Simulation summary

Zr3CAs in Cmcm by LDA → density of states within about 0.4 eV of the Fermi level 0.453 states/eV per atom
CuSbTe in Pnma, (100) surface, 12.8 Å film by HSEsol → calculated band gap 0.67 eV